First-principles data

Within r²SCAN, Nb3Cu (space group Pm-3n, #223) (at the lattice parameters of Nb3Au) is found to have a Poisson's ratio (Voigt–Reuss–Hill average) of 0.316, an isotropic aggregate VP of 5.096 km/s, a polycrystalline transverse sound velocity of 2.642 km/s and a Debye temperature from elastic constants of 337.5 K.

Within PET-OMAD-S (machine-learned potential), Au3Bi3Te5Se (space group Cm, #8) is found to have a Poisson's ratio (Voigt–Reuss–Hill average) of 0.366, an isotropic aggregate VP of 2.284 km/s, a polycrystalline transverse sound velocity of 1.050 km/s and a Debye temperature from elastic constants of 114.5 K.

Within r²SCAN, Al3BAs4 (space group Cm, #8) (at the lattice parameters of Ga3BAs4) (remark: doubtful: two programs disagree under PBEsol) is found to have a Poisson's ratio (Voigt–Reuss–Hill average) of 0.244.

Tl2CdZnF6 (space group Fm-3m, #225) was studied in AM05, where its Poisson's ratio (Voigt–Reuss–Hill average) equals 0.361, its isotropic aggregate VP equals 3.646 km/s, its polycrystalline transverse sound velocity equals 1.700 km/s and its Debye temperature from elastic constants equals 227.8 K.

Within PBEsol, FeCo4Pd (space group P6/mmm, #191) is found to have a Poisson's ratio (Voigt–Reuss–Hill average) of 0.333, an isotropic aggregate VP of 5.838 km/s, a polycrystalline transverse sound velocity of 2.920 km/s and a Debye temperature from elastic constants of 432.4 K.

Within PBEsol, diamond-cubic Ge (space group Fd-3m) is found to have a Poisson's ratio (Voigt–Reuss–Hill average) of 0.219, an empirically estimated Vickers hardness of 7.127 GPa, an isotropic aggregate VP of 5.003 km/s, a polycrystalline transverse sound velocity of 2.999 km/s and a Debye temperature from elastic constants of 347.5 K. As measured, it has a Poisson's ratio of 0.27 (298 K), a Vickers hardness of 8 GPa, a longitudinal speed of sound of 5400 m/s (low frequency), a transverse speed of sound of 3.1 km/s (293 K) and a Debye temperature of 360 K (diamond, mean value).

VFePdNi (space group P2/m) (on the lattice of MnFePdNi) was studied in PBEsol, where its Poisson's ratio (Voigt–Reuss–Hill average) equals 0.290, its isotropic aggregate VP equals 5.812 km/s, its polycrystalline transverse sound velocity equals 3.159 km/s and its Debye temperature from elastic constants equals 452.0 K.

Within PBEsol, Zn2Pd6B (space group Fm-3m) (on the lattice of Mg2Pd6B) is found to have a Poisson's ratio (Voigt–Reuss–Hill average) of 0.361, an isotropic aggregate VP of 4.563 km/s, a polycrystalline transverse sound velocity of 2.127 km/s and a Debye temperature from elastic constants of 294.0 K.

MnRuRhGe (space group F-43m, #216) was studied in LDA, where its Poisson's ratio (Voigt–Reuss–Hill average) equals 0.327, its isotropic aggregate VP equals 6.042 km/s, its polycrystalline transverse sound velocity equals 3.061 km/s and its Debye temperature from elastic constants equals 434.9 K.

Be4RuGe (space group F-43m, #216) was studied in optPBE-vdW, where its Poisson's ratio (Voigt–Reuss–Hill average) equals 0.314, its isotropic aggregate VP equals 6.429 km/s, its polycrystalline transverse sound velocity equals 3.350 km/s and its Debye temperature from elastic constants equals 521.1 K.

Within PBEsol, MgNbOsAl (space group F-43m, #216) is found to have a Poisson's ratio (Voigt–Reuss–Hill average) of 0.306, an isotropic aggregate VP of 5.675 km/s, a polycrystalline transverse sound velocity of 3.000 km/s and a Debye temperature from elastic constants of 401.8 K.

ScB3N4 (space group P-43m) was studied in PBEsol, where its Poisson's ratio (Voigt–Reuss–Hill average) equals 0.382, its isotropic aggregate VP equals 10.08 km/s, its polycrystalline transverse sound velocity equals 4.413 km/s and its Debye temperature from elastic constants equals 751.2 K.